Calculated properties

HSE06 + spin-orbit coupling gives electrons in Cu2CdSnTeSe3 in Cm an absolute Seebeck coefficient S(T = 300 K) at doping level N = 1e+18 cm⁻³ of -190 uV/K, an absolute Seebeck coefficient S(T = 300 K) at doping level N = 1e+19 cm⁻³ of -61 uV/K and an absolute Seebeck coefficient S(T = 300 K) at doping level N = 1e+20 cm⁻³ of -39 uV/K. r2SCAN + spin-orbit coupling gives electrons in Y<sub>2</sub>C<sub>3</sub>N<sub>6</sub> in R-3c an absolute Seebeck coefficient S(T = 300 K) at doping level N = 1e+18 cm⁻³ of -682 uV/K, an absolute Seebeck coefficient S(T = 300 K) at doping level N = 1e+19 cm⁻³ of -484 uV/K, an absolute Seebeck coefficient S(T = 300 K) at doping level N = 1e+20 cm⁻³ of -288 uV/K and an absolute Seebeck coefficient S(T = 300 K) at doping level N = 1e+21 cm⁻³ of -114 uV/K. r2SCAN + spin-orbit coupling predicts that electrons in copper gallium aluminum selenide Cu<sub>2</sub>GaAlSe<sub>4</sub> in I-4 has an absolute Seebeck coefficient S(T = 300 K) at doping level N = 1e+18 cm⁻³ of -233 uV/K, an absolute Seebeck coefficient S(T = 300 K) at doping level N = 1e+19 cm⁻³ of -83 uV/K and an absolute Seebeck coefficient S(T = 300 K) at doping level N = 1e+20 cm⁻³ of -27 uV/K. HSE06 + spin-orbit coupling gives electrons in 4H-ZnSe in P6<sub>3</sub>mc an absolute Seebeck coefficient S(T = 300 K) at doping level N = 1e+18 cm⁻³ of -241 uV/K, an absolute Seebeck coefficient S(T = 300 K) at doping level N = 1e+19 cm⁻³ of -86 uV/K and an absolute Seebeck coefficient S(T = 300 K) at doping level N = 1e+20 cm⁻³ of -22 uV/K.